First-principles data

ZrSiO4 in I41/amd, Pd on Si's site | DD-RSH-CAM (remark: less sure for a partly filled d or f shell) | transition level above valence band (+1/0): 1.81 eV | transition level below conduction band (+1/0): 6.19 eV | transition level above valence band (0/-1): 2.78 eV | transition level below conduction band (0/-1): 5.22 eV | transition level above valence band (-1/-2): 4.20 eV | transition level below conduction band (-1/-2): 3.79 eV
Al₃InAs₄ in P4̄3m, #215, Gd_{In} defect, atomically ordered alloy, growth limit most favourable to defect formation, gadolinium and indium chemical potentials of -3.61 and -0.78 eV, respectively, measured from the elements | r2SCAN with HSE06 band edges (remark: the defect may not keep this charge in a larger cell; the guest's 4f shell is frozen; not checked against measurements) | formation energy with Fermi level at valence band top (charge +1): 2.50 eV | formation energy with Fermi level at valence band top (charge -1): 4.67 eV
Ge(100)-(2×1):H with one H per dimer atom, etch step (*Ge)2(*GeH)GeF + HF(g) + H2O(g) → (*Ge)2GeF2 + *GeH2 + H2O(g) (HF breaking the Ge-Ge dimer bond, with H2O as the proton's relay), 1.28 nm² slab model | RPBE//r2SCAN+rVV10 (remark: not checked against measurements) | co-adsorption energy of both molecules before reaction (negative if bound): -0.23 eV
B at the coincidence interface of Ru(0001) with N-terminated wurtzite AlN(000-1), one solute atom per 0.76 nm², matched at 4:3 surface cells, rotated by 30°, AlN strained by 0.5% and 0.5% | DFT-PBEsol (remark: the same calculation in r2SCAN missed its lab check; an idealized interface, with no sites tried inside the AlN; includes a transfer of charge that parted faces wouldn't have) | Rice-Wang change in the work of separation per solute atom (negative if embrittling) (solute on the AlN fracture surface): -4.49 eV
amorphous Ga-Zn oxide (Ga:Zn = 5:1), 102 O atoms, defect-free, quenched sample 4 | DFT-r2SCAN (remark: not checked against measurements; a learned potential made the glass) | standard deviation over atoms of the initial-state O 1s shift: 0.34 eV | lowest initial-state O 1s binding-energy shift (relative to their mean): -1.50 eV | highest initial-state O 1s binding-energy shift (relative to their mean): 0.96 eV
fluorinated wurtzite ZnO(0001), with 5.6 bridging F per nm², recoil ejection of ZnF from the surface, kick away from the surface along its normal, on ZnF as a whole incl. bridging ligands, 3 Zn-O, 1 Zn-F and 2 F-Zn anchoring bonds, Zn 1.10 Å below the topmost atom, 1.08 nm² cell, 0 K | DFT-r2SCAN | mean Bader charge of the F bonded to it (before the kick): -0.78 e | mean Bader charge of the O bonded to it (before the kick): -1.25 e | mean Bader charge of the Zn bonded to it (before the kick): 1.33 e
SiH₄* dissociation to SiH₃* + H* on F/Mo(321) with 10.8 F atoms/nm², lateral cell area: 1.11 nm² | RPBE//rev-vdW-DF2 (remark: the layer rearranges into a higher form than its reference, and a lower one may exist; an adsorbed state may be short-lived; it may split as it lands; the saddle has no imaginary mode on a rigid slab; the reactant is unbound in this method, so this means little) | activation barrier from the adsorbed reactant: 0.08 eV
ruthenium in P6₃/mmc, #194, brittle cleavage along a (0001) sheet of Mo solutes occupying Ru lattice sites, molybdenum sheet concentration 3.95/nm², equivalent to 1 in every 4 primitive planar cells, neutral supercell, split at an interlayer distance of 2.13 Å | DFT-r2SCAN (remark: not checked against measurements) | relaxed work of separation (both faces together): 5.76 J/m²